Compound; Symmetry; System; Functional; Unoccupied surface-state depth (Ec − Ess) [eV]; Direction-averaged surface stress (tensile positive) [N/m]
HfO2 (100); P42/nmc, tetragonal; a half-occupied layer of HfO2 termination above HfO2; r²SCAN; 0.35; 4.5